RbSc3O5 (space group Pnma) | r2SCAN | formation energy -3.47 eV per atom
Cs2ZnF4 (space group I4/mmm) | r2SCAN | formation energy -2.84 eV per atom
Ba2SrGeO (space group P4/mmm) | r²SCAN+rVV10 | formation energy -1.54 eV per atom
SrMgCuGa2 (space group Imm2) | r2SCAN | formation energy -0.33 eV per atom